Simulation summary

compound  space group  case  functional  remark  result  measured
lithium molybdate (Li$_2$MoO$_4$)  I$\bar{4}$2m  -  HSE06 hybrid DFT  -  calculated electronic band gap 6.0 eV  -
InLi$_4$NaO$_4$  C2/m  -  r2SCAN+rVV10  -  magnetization M 0.0 μB per atom  -
AlReSi  Fmm2  -  r2SCAN meta-GGA  -  magnetization M 0.0 μB per atom  -
InOF  Fddd  -  r2SCAN meta-GGA  -  ρ 6.57 g/cm^3; decomposition energy (negative if stable) -29 meV per atom; atomisation energy per atom 4.34 eV atom⁻¹  density = 6.6 g/cm³
AcNi$_2$  I4$_1$/amd  -  r2SCAN meta-GGA  -  ρ 9.32 g/cm^3; decomposition energy (negative if stable) 8 meV per atom; atomisation energy per atom 4.48 eV atom⁻¹; N(E$_F$) 0.87 per eV per atom  -
Pt2ZnAl2Si  P-4m2  -  r2SCAN meta-GGA  -  formation enthalpy -0.7 eV atom⁻¹  -
cation-ordered rock-salt lithium orthoniobate  -  -  r2SCAN, static, by perturbation theory  -  static powder d$_{eff}$ 0.55 pm/V; static SHG d$_{max}$ (parallel polarizations) 0.75 pm/V  -
GeLi$_4$Rh  Immm  -  phonons alone in r2SCAN, at 300 K  -  electron λ$_{mfp}$ (300 K, r2SCAN) 9.6 nm  -
zinc diarsenide (ZnAs$_2$)  Pna2$_1$  -  r2SCAN+D4 with independent particles and r2SCAN+D4's gap, at long wavelengths  -  zero-frequency birefringence at the independent-particle level 0.078; static refractive index in the independent-particle approximation 3.33  -
AuBiRa$_2$  Fm$\bar{3}$m  -  HSE06 hybrid DFT  -  calculated electronic band gap 0.9 eV  -
I$_3$NaRa  Pnma  -  r2SCAN meta-GGA  -  cell volume per atom 42 Å³/atom  -
BBaIr$_2$P  I4mm  -  DFT (PBEsol)  -  Allen–Dynes logarithmic average frequency 18.7 meV; electron–phonon coupling constant times mean square phonon energy 198 meV²  -
Ge$_2$O$_5$Sn  P$\bar{1}$  -  r2SCAN meta-GGA  -  m$_h$* along the heaviest direction 8.80 m0; VB1–VB2 splitting at the VBM 0.28 eV; smallest vertical gap to the next band up among states near the conduction band edge 1.63 eV; smallest separation ΔE$_{min}$ to the next band for near-edge hole states 0.13 eV  -
NaTlAg2Cl4  Pmmm  -  r2SCAN meta-GGA  -  magnetization M 0.0 μB per atom  -
BaPb$_3$S$_5$Sn  R3m  -  r2SCAN+rVV10, averaged at 300 K  -  mean hole effective mass m$_h$* 0.36 m0  -
ClH$_6$Na$_5$Pt$_2$  I$\bar{4}$m2  -  DFT (PBEsol)  -  cell volume per atom 14 Å³/atom  -
HfK$_2$Se$_3$  R$\bar{3}$  -  r2SCAN+rVV10  -  ρ 4.87 g/cm^3; decomposition energy (negative if stable) 13 meV per atom; atomisation energy per atom 4.33 eV atom⁻¹  -
Cu$_2$Li$_3$P$_2$  R$\bar{3}$m  -  r2SCAN meta-GGA  -  optical transmission window width above the lowest-energy plasmon 0.00 eV; spectral width of the hyperbolic region 1.33 eV; C* value in CIELAB colour space 6; CIE L* 58; CIELAB red–green component -6; b* (yellowness/blueness) 0.00  -
baddeleyite-type niobium oxynitride  -  -  r2SCAN+D4  -  ρ 6.39 g/cm^3; decomposition energy (negative if stable) -78 meV per atom  -
cadmium gallium telluride (CdGa$_2$Te$_4$)  I$\bar{4}$2m  -  GW (G0W0@r2SCAN)  -  calculated electronic band gap 1.5 eV  -
Li6SrCa2O6  R-3  -  r2SCAN meta-GGA  -  formation enthalpy -2.4 eV atom⁻¹  -
CaLaNSe  R3m  temperature: 300  Boltzmann equation in PET-MAD, on a structure that the potential relaxed and DFT didn't  -  average lattice thermal conductivity at 300 K from the Boltzmann transport equation with a machine-learned potential 4.36 W m⁻¹ K⁻¹; lattice contribution to the thermal conductivity at 300 K, maximum over all directions (Boltzmann transport, machine-learnt potential) 4.74 W m⁻¹ K⁻¹; smallest principal value of the MLIP-based BTE lattice thermal conductivity tensor at 300 K 4.17 W m⁻¹ K⁻¹; κ$_L$ anisotropy (max/min) at 300 K from the phonon BTE with an ML potential 1.14; mean lattice contribution to the thermal conductivity at 300 K with all elements monoisotopic (Boltzmann equation, machine-learnt potential) 4.40 W m⁻¹ K⁻¹; average phonon broadening relative to mode frequency at 300 K from the BTE with a machine-learning force field 2.5 %  -
ZrIrAs  Pnma  -  HSE06 hybrid DFT  -  calculated electronic band gap 0.0 eV  -
AuBa  Cmcm  -  phonons alone in PBEsol, at 300 K  -  300 K mean free path of conduction electrons 7.6 nm  -
CsPS4  C2/m  -  r2SCAN+rVV10  -  formation enthalpy -0.7 eV atom⁻¹  -
scandium carbodiimide (Sc$_2$(CN$_2$)$_3$)  C2/m  -  r2SCAN+rVV10  -  formation enthalpy -0.8 eV atom⁻¹  -
Rb2WCl6  I4/mmm  -  r2SCAN+rVV10  -  magnetization M 0.0 μB per atom  -
MgPd$_2$Sn$_2$  P$\bar{3}$m1  wavelength: 633, thickness: 10  PBEsol, for the best-conducting or the mean polarisation  above a zero of ε1 at 1.34 eV that is too damped to count  energy ħω_pl of the lowest plasma resonance (highest-conductivity or mean polarisation) 12.06 eV  -
LiMnSe$_2$  P$\bar{3}$m1  -  r2SCAN meta-GGA  -  ρ 4.81 g/cm^3; decomposition energy (negative if stable) 10 meV per atom; atomisation energy per atom 3.48 eV atom⁻¹; N(E$_F$) 0.43 per eV per atom  -
cuprite cuprous oxide  -  -  r2SCAN meta-GGA  -  coherence fraction κ$_C$/(κ$_P$ + κ$_C$) at 300 K from r2SCAN BTE calculations 6 %; κ$_L$,max/κ$_L$,min at 300 K (r2SCAN, BTE) 1.00; smallest eigenvalue of the κ$_L$ tensor at 300 K (r2SCAN-BTE) 3.84 W m⁻¹ K⁻¹; mean relative phonon linewidth at 300 K (r2SCAN) 3.5 %; highest principal lattice thermal conductivity (LTC) at 300 K from an r2SCAN phonon BTE calculation 3.84 W m⁻¹ K⁻¹; phonon MFP at 50% of cumulative κ$_L$ at 300 K from the Boltzmann transport equation with r2SCAN 6.2 nm  -
BK$_2$Pt$_2$  I4cm  -  r2SCAN meta-GGA  -  formation enthalpy -0.4 eV atom⁻¹  -
Li4SrPt  P6/mmm  -  r2SCAN meta-GGA  -  formation enthalpy -0.3 eV atom⁻¹  -